La4H8Br3Cl (Pm) by BEEF-vdW => volume 19 Å³/atom
tetragonal Nb₂RuSi₂ (100) (#127), 12.1 Å thick by mBEEF => work function 4.4 eV